crystal; system; functional; remark; result
interstitial O near the interfaces of the HfO2/SiO2/Si(110) structure; depth 0.7 Å in a-SiO2 from interface 1, top Si(110) face/SiO2, binds to 2 Si in charge state 0 and to 2 Si in charge state -2; HSE; "one site in one model; a metastable level; its rebonding leaves an atom further out short of a bond; its depth differs with its charge; this method missed its lab check"; "vertical charge transition level above the Si VBM (charge -1 → -2) 1.40 eV; relaxation energy after the vertical transition from charge -1 to -2 0.31 eV; vertical charge transition level above the Si VBM (charge -2 → -1) 0.86 eV; relaxation energy after the vertical transition from charge -2 to -1 0.23 eV; mass-weighted distortion ΔQ (-1/-2) 2.4 amu^½ Å"
vacant Si site near the boundary between Si2N2O and a Si(001) substrate; 3.5 Å into the Si from interface 2, at a site bonded to 4 Si; HSE; "one site in one model; a nearby site is lower; a lower state of another sort isn't counted; includes a wider rearrangement of the stack; the carrier is trapped on other atoms nearby; not converged with the cell's size; this method missed its lab check"; "vertical charge transition level above the Si VBM (charge 0 → -1) 1.37 eV; relaxation energy after the vertical transition from charge 0 to -1 0.53 eV; vertical charge transition level above the Si VBM (charge -1 → 0) 0.50 eV; relaxation energy after the vertical transition from charge -1 to 0 0.34 eV; mass-weighted distortion ΔQ (0/-1) 2.4 amu^½ Å"
interstitial H near the interface of SiO2 on Si(001); 1.2 Å into the Si from interface 1, bonded to 2 Si at charge +1, bonded to 1 Si at charge -1; HSE; "one site in one model; a metastable level; this method missed its lab check; includes rebonding"; "vertical charge transition level above the Si VBM (charge 0 → -1) 1.38 eV; relaxation energy after the vertical transition from charge 0 to -1 0.73 eV; mass-weighted distortion ΔQ (0/-1) 6.1 amu^½ Å"